Calculated properties

reidite (ZrSiO4) (space group I41/a), Zn substituting for Si, 1 in 8
functional: r2SCAN meta-GGA
substitution energy: 8.40 eV

L12 CrPt3 (space group Pm-3m, No. 221), Ge substitutional on Pt (GePt), with 16.7% germanium
functional: HSE06 hybrid DFT
remark: doubtful: the cells may be in different spin or electronic states, so their differences needn't come from the stated change
density of states within about 0.4 eV of the Fermi level: 0.411 states/eV per atom
spin polarisation near the Fermi level: 15.75 %
net spin moment of the cell: 8.006 μB
largest spin moment on one atom: 3.647 μB